r2SCAN run on α-phase Ga2O3 (space group R-3c) with 3.12% of the Ga atoms replaced by Ta (1.3×10²¹ cm⁻³), periodic array of neutral dopants, undoped r2SCAN lattice, site symmetry 1, no SOC (remark: not checked against measurements; another form is close in energy, and other methods may prefer it) finished: mean energy of the third-lowest majority-spin Ta d level in the conduction band above the valence band edge = 5.01 eV, bottom of the third-lowest majority-spin Ta d level in the conduction band (above the valence band edge) = 4.93 eV, top of the third-lowest majority-spin Ta d level in the conduction band (above the valence band edge) = 5.08 eV, fractional occupation of the third-lowest majority-channel Ta d state in the conduction band = 0.0 %, share on Ta of the third-lowest majority-spin Ta d level in the conduction band = 72 %